pristine Ru(0001), reaction FC6H4NH2 → C6H5FN* + H* (by C-H scission), lateral cell area 1.01 nm², under 10 Pa of gas by transition-state theory on rev-vdW-DF2//r²SCAN+rVV10 (remark: this method missed its lab check on sticking probabilities; assumes that the H is carried off) -> log10 of the net rate per site in s⁻¹ at 150 °C, for this reaction in the absence of competing ones 4.0, log10 of the net rate per site in s⁻¹ at 250 °C, for this reaction in the absence of competing ones 4.3, log10 of the net rate per site in s⁻¹ at 350 °C, for this reaction in the absence of competing ones 4.3, log10 of the net rate per site in s⁻¹ at 450 °C, for this reaction in the absence of competing ones 4.3
reaction Ti(CH3CH(CH3)O)(CH3C(CH3)O)* → Ti(CH3CH(CH3)O)* + CH3C(CH3)O* on Al-terminated γ-TiAl(110) by r²SCAN+rVV10//rev-vdW-DF2 (remark: the same calculation in rev-vdW-DF2 missed its lab check; the energy of spin polarization is rev-vdW-DF2's; the slab's lower magnetic state isn't used) -> barrier height from the adsorbed reactant to the transition state 1.83 eV
the reaction Rh(Me-amd)* + H* → Rh* + HMe-amd* on Rh(111), HMe-amd: N,N'-dimethylacetamidine, Me-amd: N,N'-dimethylacetamidinate by harmonic transition-state theory on RPBE//rev-vdW-DF2 (remark: the saddle is only one stage's, and another may be higher; DFT didn't follow the whole path) -> log10 of the forward rate constant in site⁻¹ s⁻¹ at 200 °C and unit coverages 8.3, log10 of the forward rate constant in site⁻¹ s⁻¹ at 300 °C and unit coverages 9.0, log10 of the forward rate constant in site⁻¹ s⁻¹ at 400 °C and unit coverages 9.5, log10(k_rev/s⁻¹) at 300 °C, per site at unit coverages 13.1
β′-RuNb, relaxed using the r2SCAN functional by r²SCAN+SOC (remark: the lattice has imaginary phonons at 295 K in one or more functionals) -> (ρ₀λ)_a, constant mean free path 5.89 ×10⁻¹⁶ Ω m², (ρ₀λ)_c, constant mean free path 4.69 ×10⁻¹⁶ Ω m², resistivity scaling figure of merit ρλ (constant-λ approximation, from orientation-averaged σ) 5.43 ×10⁻¹⁶ Ω m²
α-cristobalite SiO2(101) with single silanols (one OH per surface Si) at 4.9 per nm², reaction O-Hf(NEtMe)3* + H2O2 → O-Hf(NEtMe)2(OOH)* + HNEtMe (co-reactant's ligand exchange; following O-H* + Hf(NEtMe)4 → O-Hf(NEtMe)3* + HNEtMe; the grafted Hf is bonded to one O and one OH of the surface), 1.63 nm² surface cell by r²SCAN+rVV10 (remark: this method missed its lab check on barriers; a barrierless path may exist) -> activation barrier from the adsorbed state 0.11 eV, apparent activation energy (TS relative to the separated reactants) -0.69 eV, reverse reaction barrier relative to the adsorbed product state 0.66 eV, overall activation energy, largest rise from any state to a later one, with desorption included 0.75 eV
m-HfO2, interstitial N (N_i), -1 charge state, on the oxygen site with 3 hafnium neighbors between 2.04 and 2.14 Å by r2SCAN -> Bader charge on a single O atom at 4.3 Å from the defect centre -1.36 e
amorphous In-Ga-Zn oxide (In:Ga:Zn = 4:1:1), O atom (neighbours Ga at 1.81 Å (which has 4 O), In at 2.18 Å (6 O), In at 2.20 Å (5 O); 2.52 Å from the defect) at an O vacancy (charge +2; the missing O was bonded to 3 In and 1 Ga; nearest metals In at 2.2 Å, Ga at 2.2 Å, In at 2.4 Å, In at 2.7 Å and Zn at 3.0 Å), 1 eV broadening, energy scale calibrated to ZnO's measured peak by r²SCAN with half a core hole (remark: such values missed their lab check; a learned potential made the glass; includes a lasting rearrangement of the glass) -> oxygen K-edge XAS onset (0.25 Mb cross-section threshold) 531.31 eV, center of gravity of the O K-edge absorption from 528 to 548 eV 538.45 eV, position of the 1st of 3 absorption peaks at the O K edge 534.2 eV, E_peak (O K-edge XAS, 2nd of 3 peaks) 538.9 eV, O K-edge XANES peak position (peak 3 of 3) 546.0 eV
GaN(10-10)-supported Mn_5 cluster (bare support), most stable isomer lying flat on the surface by r²SCAN+rVV10 -> shortest Mn-Mn bond length in the cluster 2.61 Å, d_min to surface N 1.94 Å, cluster charge by Bader (QTAIM) partitioning 2.40 e, net spin magnetization of the cluster by Hirshfeld partitioning 4.7 μ_B, metal–support adhesion energy of the whole cluster, with the free cluster held in its adsorbed shape (positive if bound) 10.72 eV
beta-Si3N4 by r2SCAN -> Si–N interatomic distance (4 closest N neighbours) 1.73 Å, stretching force constant between silicon and each of its 4 nearest nitrogen atoms 15.8 eV/Å²
SiH3SiH2 adsorbed on Cu(111) by r²SCAN+rVV10//rev-vdW-DF2 (remark: the same calculation in rev-vdW-DF2 missed its lab check) -> ΔEf [SiH4(g)/H2(g) reference] -1.31 eV
gas-phase reaction As(iPr)3 → As(iPr)2 + iPr by PBE0-D3(BJ) -> bond dissociation enthalpy (BDE) at 298 K 230.5 kJ/mol, ΔrS(298 K, 1 bar) 209 J/(mol K)
the gas-phase dissociative ionization e⁻ + SeMe(NCO) → SeMe⁺ + NCO + 2 e⁻ by B2GP-PLYP-D3(BJ)//ωB97X-D3(BJ) (remark: not checked against measurements) -> thermochemical threshold at 0 K 11.49 eV
Si(100)-(2×1), with one Cl on each dimer atom, etch step (*O)2(*SiCl)SiCl + HCl(g) → (*O)(*SiCl)SiCl2 + *OH (HCl breaking the Si-O back bond; O inserted in two of its back bonds), 1.18 nm² cell by rev-vdW-DF2//r²SCAN+rVV10 (remark: r2SCAN+rVV10 missed its lab check on barriers) -> energy barrier from the adsorbed reactants to the transition state 1.33 eV, E(TS) − E(separated reactants) 1.18 eV, reverse barrier height 1.02 eV, effective activation energy Ea,eff (greatest rise from any state to any later state) 1.33 eV
amorphous In-Ga-Zn oxide (In:Ga:Zn = 1:3:2), O atom (bonded to 2 Ga and 1 Zn at 1.83 to 1.94 Å), defect-free, quenched sample 1 by r²SCAN with semicore states (remark: such values missed their lab check; a learned potential made the glass) -> ¹⁷O quadrupolar coupling constant C_Q 5.43 MHz
fcc Ir (space group Fm-3m), Pd migration by the vacancy mechanism, path: the lowest for long-range travel, on Ir's site, paired with a vacancy of Ir by r2SCAN (remark: the same calculation in PBEsol missed its lab check) -> ΔVm (> 0 if the migration barrier rises under compression) 3.6 Å3, minimum ∂Em/∂ε_biax over orientations, (111) plane, tensile strain positive -164 meV/%, highest slope of migration energy vs. tensile biaxial strain in the (111) plane among hop orientations -88 meV/%, minimum strain derivative of the migration barrier over orientations, uniaxial stress along [100] (tensile strain positive) -191 meV/%, highest change in migration barrier per unit tensile strain over all orientations, uniaxial stress along [100] 48 meV/%
TiN(100) + 16.8 F/nm² (adsorbed on the bare surface), reaction F(g) → F(surface), 0.71 nm² surface cell by r²SCAN+rVV10 (remark: not checked against measurements; a rebuilt layer, which a real surface needn't reach; the slab may be too thin) -> coverage-averaged reaction energy, 0 → this coverage -4.88 eV